With GGA-PBEsol, we obtain for Hg substituting for Al in Ga5AlAs2Sb4 (Pm) (1 in 4) (remark: doubtful) a ΔE$_{sub}$ of 0.97 eV.
Calculations on a (010) slab of MgCdHgS$_3$ (about 8 Å thick ({100} on the underlying tetragonal axes), with Se for the outermost S) with GGA-PBEsol yield an ionization energy of 5.56 eV.
With GGA-PBEsol, we obtain for the La$_2$NiAu$_2$ (0 0 1) surface (C2/m, no. 12) (10.5 Å film) a density of states within about 0.2 eV of the Fermi energy of 0.850 states/eV per atom.
With HSE, we obtain for TaNb$_2$W$_4$Mo (Pmmm, no. 47) a density of states within about 0.4 eV of the Fermi energy of 0.442 states/eV per atom.